First-principles data

[r2SCAN meta-GGA] wurtzite-type AlN with gallium substituted on 4.17% and gadolinium on 4.17% of the cation sites, stress-free, one quasi-random Al44Ga2Gd2N48 cell (remark: the same calculation in r2SCAN+rVV10 missed its lab check): thickness coupling coefficient kt² = 6.4 %
[HSE06 hybrid DFT] wurtzite ZnS doped with 4.17% Mg on the cation sites, stress-free, one quasi-random Zn46Mg2S48 cell (remark: not checked against measurements): thickness coupling coefficient kt² = 0.3 %
[DFT-LDA] wurtzite ZnS doped with 50% Mg on the cation sites, stress-free, one quasi-random Zn24Mg24S48 cell (remark: not checked against measurements): thickness coupling coefficient kt² = 2.6 %